Calculated properties

r2SCAN predicts that molybdenum aluminum oxide (MoAlO2) [R-3m, rhombohedral] has a density of 5.848 g/cm3, a mean nearest-neighbor separation of 1.948 Å, a length of lattice vector a of 2.788 Å, a unit cell dimension c of 19.61 Å and a mean distance between the aluminum site and the 2 closest atoms of 1.892 Å.

BEEF-vdW predicts that CoGaAl intermetallic [P4_2/mmc, tetragonal] has a V/N of 15.1 Å^3/atom.

PET-OMat-S (machine-learned potential) gives In5AlP4Sb2 [Pmm2, orthorhombic] a K_0 of 51 GPa.

r2SCAN predicts that ordered Mo0.5W2.5Ir2Ni [Cm, monoclinic] (+1.2% biaxial strain parallel to (001)) has a V/N of 14.6 Å^3/atom.